First-principles data

Within hybrid DFT (HSE06), an O vacancy holding one H (charge 0; as H on metal; the missing O was bonded to 3 Ga; nearest metals Ga at 1.7 Å, Ga at 1.8 Å, Ga at 2.4 Å, Ga at 3.0 Å and Ga at 3.2 Å) in am-Ga2O3 (remark: not checked against measurements; a learned potential made the glass) is found to have a relative energy E_rel (zero at the mean of the two neighboring charge states, positive for a never-stable form) of 1.54 eV.
An O vacancy (charge +1; the missing O was bonded to 2 Ga and 1 Zn; nearest metals Ga at 1.7 Å, Ga at 1.8 Å, Zn at 2.0 Å, In at 3.7 Å and Zn at 3.8 Å) in amorphous InGaZnO4 was studied in hybrid DFT (HSE06) (remark: not checked against measurements; a learned potential made the glass), where its relative energy E_rel (zero at the mean of the two neighboring charge states, positive for a never-stable form) equals 1.09 eV.
Within hybrid DFT (HSE06), an O vacancy holding one H (charge 0; as H on metal; the missing O was bonded to 3 In and 1 Zn; nearest metals Zn at 1.9 Å, In at 2.2 Å, In at 2.8 Å, In at 3.4 Å and Zn at 3.8 Å) in a-InGaZnO (In:Ga:Zn = 1:1:2) (remark: not checked against measurements; a learned potential made the glass) is found to have a relative energy E_rel (zero at the mean of the two neighboring charge states, positive for a never-stable form) of 1.08 eV.
An O vacancy (charge +1; the missing O was bonded to 1 Ga and 2 Zn; nearest metals Zn at 1.8 Å, Ga at 1.8 Å, Ga at 2.8 Å, Zn at 2.9 Å and Zn at 3.4 Å) in a-InGaZnO (In:Ga:Zn = 1:3:6) was studied in hybrid DFT (HSE06) (remark: not checked against measurements; a learned potential made the glass; it may ionize in a larger cell), where its relative energy E_rel (zero at the mean of the two neighboring charge states, positive for a never-stable form) equals 0.87 eV.
An O vacancy (charge +1; the missing O was bonded to 4 In; nearest metals In at 1.9 Å, In at 2.1 Å, In at 2.3 Å, In at 2.5 Å and Ga at 3.4 Å) in amorphous In-Ga mixed oxide with a molar In-to-Ga ratio of 2:1 was studied in hybrid DFT (HSE06) (remark: not checked against measurements; a learned potential made the glass; it may ionize in a larger cell), where its relative energy E_rel (zero at the mean of the two neighboring charge states, positive for a never-stable form) equals 0.78 eV.
An O vacancy holding one H (charge 0; as H on metal; the missing O was bonded to 2 In and 1 Ga; nearest metals In at 1.8 Å, Ga at 1.9 Å, In at 2.4 Å, Ga at 3.2 Å and Ga at 3.3 Å) in amorphous In-Ga oxide (In:Ga = 1:2) was studied in hybrid DFT (HSE06) (remark: not checked against measurements; a learned potential made the glass; it may ionize in a larger cell), where its relative energy E_rel (zero at the mean of the two neighboring charge states, positive for a never-stable form) equals 0.98 eV.
An O vacancy (charge +1; the missing O was bonded to 1 Ga and 3 Zn; nearest metals Ga at 1.9 Å, Zn at 2.5 Å, Zn at 2.6 Å, Zn at 2.7 Å and Ga at 3.6 Å) in amorphous Ga-Zn mixed oxide with a molar Ga-to-Zn ratio of 1:1 was studied in hybrid DFT (HSE06) (remark: not checked against measurements; a learned potential made the glass), where its relative energy E_rel (zero at the mean of the two neighboring charge states, positive for a never-stable form) equals 0.12 eV.
An O vacancy holding two H (charge +1; as two H on metals; the missing O was bonded to 2 Ga and 1 Zn; nearest metals Zn at 1.8 Å, Ga at 1.9 Å, Ga at 2.2 Å, Ga at 3.0 Å and Ga at 3.3 Å) in amorphous Ga-Zn mixed oxide with a molar Ga-to-Zn ratio of 2:1 was studied in hybrid DFT (HSE06) (remark: not checked against measurements; a learned potential made the glass; the structure isn't a minimum in HSE06), where its relative energy E_rel (zero at the mean of the two neighboring charge states, positive for a never-stable form) equals 2.48 eV.
An O vacancy (charge +1; the missing O was bonded to 2 In and 1 Zn; nearest metals In at 1.9 Å, In at 2.0 Å, Zn at 2.1 Å, Zn at 3.4 Å and Zn at 3.4 Å) in amorphous In-Zn mixed oxide with a molar In-to-Zn ratio of 1:1 was studied in hybrid DFT (HSE06) (remark: not checked against measurements; a learned potential made the glass; it may ionize in a larger cell), where its relative energy E_rel (zero at the mean of the two neighboring charge states, positive for a never-stable form) equals 0.41 eV.
An O vacancy holding one H (charge 0; as H on metal; the missing O was bonded to 2 In and 1 Zn; nearest metals Zn at 1.8 Å, In at 2.1 Å, In at 2.4 Å, Zn at 2.9 Å and Ga at 3.6 Å) in amorphous In-Ga-Zn oxide (In:Ga:Zn = 2:1:2) was studied in hybrid DFT (HSE06) (remark: not checked against measurements; a learned potential made the glass), where its relative energy E_rel (zero at the mean of the two neighboring charge states, positive for a never-stable form) equals 1.12 eV.
An O vacancy holding one H (charge 0; as H on metal; the missing O was bonded to 3 Ga; nearest metals Ga at 1.8 Å, Ga at 1.9 Å, Ga at 2.2 Å, Ga at 3.3 Å and In at 3.9 Å) in amorphous In-Ga oxide (In:Ga = 1:5) was studied in hybrid DFT (HSE06) (remark: not checked against measurements; a learned potential made the glass; the structure isn't a minimum in HSE06), where its relative energy E_rel (zero at the mean of the two neighboring charge states, positive for a never-stable form) equals 0.76 eV.